First-principles data

B4C (boron carbide) [No. 8]
functional: r2SCAN+D4
formation energy: -0.13 eV per atom
experiment: B4C (R-3m): formation enthalpy -71.1 kJ/mol (298.15 K)

Ba3MgTa2O9 [P-3m1]
functional: PBEsol
formation energy: -3.12 eV per atom